Calculated properties

Task: estimate the r2SCAN with HSE06 band edges result for S-site C (CS) in cubic SZn (remark: a charge may not be stable; the host's gap may be too narrow).
Answer: (0/-) charge transition level above the VBM 1.04 eV and (0/-) charge transition level below the CBM 2.33 eV

Q: What does ωB97X-D3(BJ) give for the TS of the protolysis MoCl4(g) + CH3SH(g) → Mo(CH3S)Cl3(g) + HCl(g) (on the S = 1 surface)?
A: The unsigned imaginary frequency νi is 729 1/cm, the Hirshfeld partial charge summed over the first reactant's atoms is -0.15 e and the excess of spin-up over spin-down electrons on the first reactant's atoms is 1.96.

Task: estimate the ωB97M-V/SMD//B3LYP-D4 result for the aqueous cleavage of the Hf-N bond of Hf(NH2)3-NHHf(NH2)3 (a cluster model of a nitrogen-rich nitride of Hf) by HF2⁻ (3 further explicit waters, etchant at 1 mol/L, a path on which the metal first binds the new group) (remark: this method missed its lab check; the metal has fewer neighbors than in many solids, so may react far more easily than its film; the metal may hold too few waters; ωB97M-V's barriers on metals are below measured ones; forms with a further bridge, which can be much lower, were left out).
Answer: ΔΔG‡_solv (continuum model, 25 °C) -16.7 kJ/mol, thermal enthalpy correction to ΔG‡ (excluding ZPE) at 25 °C -1.3 kJ/mol and entropic barrier −TΔS‡ at 25 °C 2.6 kJ/mol

Q: What does HSE give for Ir on In's site in bixbyite In2O3 (Ia-3) (on the In site with 6 O neighbours at a mean 2.18 Å, net spin 3 μB at charge +3 and 2 μB at charge +2)?
A: The ΔQ (+3/+2) is 1.79 amu^½ Å and the largest shift in atomic position between the relaxed +3 and +2 charge states is 0.11 Å.

Task: estimate the HSE06 on r2SCAN geometries result for a Ga atom (bonded to 4 O; 3.75 Å from the defect) at an O vacancy with one H 2.9 Å away (charge -1; as H on metal; the missing O was bonded to 4 Ga; the metals nearest to the vacant site are Ga at 1.4 Å, Ga at 1.5 Å, Ga at 2.4 Å, Ga at 3.5 Å and Ga at 3.8 Å) in non-crystalline In-Ga oxide of metal composition In:Ga = 1:5 (remark: such values missed their lab check; a learned potential made the glass; metals trap two of the electrons, and in HSE06 such forms are almost never as stable as charge +1).
Answer: ⁷¹Ga NMR quadrupolar coupling parameter C_Q 33.1 MHz

Task: estimate the r2SCAN+rVV10 result for the reaction C2H5* + H* → C2H6(g) (recombinative desorption) at two top atoms that face each other across a trough (Al-C2H5 and As-H) on otherwise clean AlAs(110) (1.36 nm² cell).
Answer: zero-point energy correction to the activation energy -0.07 eV and ZPE(separated products) − ZPE(initial state) 0.08 eV

Task: estimate the r2SCAN+rVV10 result for the band of the O-H stretch of OH bonded to Hf (one mode per cell) at the reacting site before the step O-H* + SiH3(NSi2H6) → O-SiH3* + disilazane on hydroxylated monoclinic HfO2(-111), with 2.3 terminal OH and 2.3 bridging OH per nm² (1.3 nm² cell).
Answer: bond length averaged over the stretching bonds 0.961 Å and longitudinal interatomic force constant (Cartesian IFC) of the bond 49.7 eV/Å²

Task: estimate the rev-vdW-DF2 result for a GaSe multilayer of 4 layers with stacking sequence AbbA, CaaC, AbbA, BaaB (atomic planes listed from the bottom, A/B/C for anions and a/b/c for cations) (remark: not checked against measurements).
Answer: a (fixed at the monolayer value) 3.783 Å, electrostatic potential step Δφ across the slab (vacuum above minus below) -0.2 mV and P_2D (out of plane, positive upward) -0.002 pC/m

Task: estimate the LAK on r2SCAN geometries result for a Ga atom (bonded to 4 O at 1.82 to 1.85 Å) in non-crystalline Ga-Zn oxide of metal composition Ga:Zn = 2:1 (quenched sample no. 8, free of defects) (remark: such values missed their lab check; a learned potential made the glass).
Answer: ⁷¹Ga NMR quadrupolar coupling parameter C_Q -7.5 MHz

Task: estimate the result of a mean-field microkinetic model on r2SCAN+rVV10//rev-vdW-DF2 (worse than guessing on published processes) for Pt grown on Pt(111) by thermal CpPtMe3/O2 ALD (doses: 10 Pa for 2 s then 100 Pa for 10 s, with 5 s purges) (remark: this model missed its lab check; the precursor already loosens a ligand as it lands; the model has no sink for the precursor's carbon, so any that stays limits growth; self-limited growth).
Answer: net GPC (Pt, 400 °C) 2.4 atoms/nm²

Q: What does RPBE//rev-vdW-DF2 give for the CH4 adsorbate on a Sc/Si-terminated ScSi(010) slab (bulk axes c < a < b) (remark: the same calculation in rev-vdW-DF2 missed its lab check)?
A: The energy of adsorption (negative = exothermic) is 0.05 eV.

Task: estimate the rev-vdW-DF2 result for the band of the Si-O stretch of O bonded to Si and three W (mixed with the symmetric W-O stretch of O bonded to Si and three W; one mode per cell) at the reacting site after the step SiMe3(NMe2) → SiMe3* + NMe2* on W(110), with half a layer of O in threefold hollows (2×1) (1.1 nm² cell) (remark: not checked against measurements; the product may have lower forms).
Answer: infrared intensity I⊥ (per cell, field perpendicular to the surface plane) 84 km/mol